Computed values

Zn15RuO16 (P1, triclinic); DFT-r2SCAN (remark: the magnetic order is undecided); max. atomic moment: 2.29 μ_B; magnetization: 0.12 T; energy advantage of parallel spin alignment over the best alternative arrangement: -1 meV per magnetic atom
Sr2Pd2Sb (C2/c, monoclinic), (11-3) surface; r2SCAN+rVV10; electron work function: 3.21 eV
face-centered cubic Li, (210) surface; DFT-r2SCAN; electron work function: 2.86 eV [experimental value: Li (phase not stated): work function 2.9 eV (relatively uncertain value, field emission)]
PdSbSe (P213); r2SCAN+rVV10; crystallographic density Dx: 7.94 g/cm^3; energy above the lowest-energy combination of other phases: -81 meV per atom; E_coh: 3.77 eV atom⁻¹; D(EF): 0.41 per eV per atom [experimental value: density 8.09 g/cm³ (milotaite, calculated from X-ray cell)]
Pb4GeTeS4 (R-3m, rhombohedral); DFT-HSE06; theoretical band gap: 0.57 eV
Y2Bi2O (C2/m, monoclinic); r2SCAN+rVV10; formation enthalpy: -1.86 eV atom⁻¹
defect chalcopyrite HgGa2Se4; r2SCAN+rVV10; crystallographic density Dx: 6.10 g/cm^3; energy above the lowest-energy combination of other phases: -28 meV per atom; E_coh: 3.11 eV atom⁻¹ [experimental value: density 6.185 g/cm³ (tetragonal, X-ray density)]
VSe (P6_3/mmc, hexagonal); DFT-r2SCAN; crystallographic density Dx: 5.86 g/cm^3; energy above the lowest-energy combination of other phases: -107 meV per atom; E_coh: 4.66 eV atom⁻¹
ordered PdTe1.6Se0.4 (Cm, monoclinic); r2SCAN+rVV10; crystallographic density Dx: 8.05 g/cm^3; energy above the lowest-energy combination of other phases: 5 meV per atom; E_coh: 3.52 eV atom⁻¹; D(EF): 0.43 per eV per atom
Hf2Ni2Si3 (Cmcm, orthorhombic); DFT-r2SCAN; crystallographic density Dx: 9.27 g/cm^3; energy above the lowest-energy combination of other phases: 51 meV per atom; E_coh: 5.93 eV atom⁻¹; D(EF): 0.35 per eV per atom
Y5Nb2O12 (C2/m, monoclinic), (11-2) surface; DFT-r2SCAN; IP: 3.49 eV
NbZnAl2 (P4/mmm, tetragonal), (111) surface; r2SCAN+rVV10; electron work function: 4.64 eV